Calculated properties

MgSSeTeZn2 (Cm) | r2SCAN meta-GGA | bulk elastic modulus 56 GPa
Au4LiY (R3m) | PET-MAD-S 1.6 (machine-learned potential) | bulk elastic modulus 97 GPa
ordered RuGe0.4Si0.6 (P4/mmm) | DFT (PBEsol) | bulk elastic modulus 260 GPa
Ag3BiS4 (I-42m) | SevenNet-0 (machine-learned potential) (remark: doubtful: it relaxed to a cell whose proportions differ from the given one's by over 8%) | bulk elastic modulus 52 GPa
W2Zr3 (I4/mmm) | DFT (PBEsol) | bulk elastic modulus 135 GPa
CuTi2W (Fm-3m) | EAM (force field) | bulk elastic modulus 151 GPa
Cs2Fe4Se3S (Amm2) | r2SCAN meta-GGA | bulk elastic modulus 60 GPa
Co2Cu3NiSn6 (R-3) | DFT (PBEsol) | bulk elastic modulus 114 GPa